DFT results

Formula  Case  Method  Distance from O to C (the 2 nearest C) [Å]  Stretching force constant between O and C (the 2 nearest C) [eV/Å²]  Distance from O to C (the 3rd to 4th nearest C) [Å]  Stretching force constant between O and C (the 3rd to 4th nearest C) [eV/Å²]
diamond (C)  O_C, net charge -2 e  r2SCAN  1.37  20.6  2.12  9.9